polar orthorhombic (Pca21) Hf0.5Zr0.5O2 with N on 3.12% of the anion sites and compensating vacancies on 1.56% of the O sites, clamped to the polar phase's (111) plane at 0% biaxial strain, in its own lowest orientation, one quasi-random Hf16Zr16O61N2 cell by r2SCAN+rVV10 => V/N_cation 33.66 Å^3, in-plane film stress, averaged over the two in-plane directions (tensile > 0) 0.5 GPa
lanthanum and vanadium co-doped HfO2, antipolar orthorhombic phase (Pbca), at 3.12% and 3.12% of cation sites, respectively, stress-free, one quasi-random Hf30LaVO64 cell by r2SCAN+rVV10 => V/N_cation 33.06 Å^3
magnesium- and silicon-codoped wurtzite AlN, with 8.33% and 8.33% of cation sites occupied, respectively, (0001) film at +3% biaxial strain, one quasi-random Al40Mg4Si4N48 cell, lowest unconstrained path found for polarization reversal in 48 formula units by r2SCAN+rVV10 => transition-state volume per cation 21.87 Å^3, (c/a)_TS 1.538, calculated energy gap (at the transition state) 3.5 eV
O-deficient antipolar orthorhombic (Pbca) Hf0.5Zr0.5O2 with 1.56% of the O sites vacant, uncompensated, clamped to the polar phase's (001) plane at 0% biaxial strain, in its own lowest orientation, one quasi-random Hf16Zr16O63 cell by r2SCAN+rVV10 => V/N_cation 33.16 Å^3, in-plane film stress, averaged over the two in-plane directions (tensile > 0) -0.3 GPa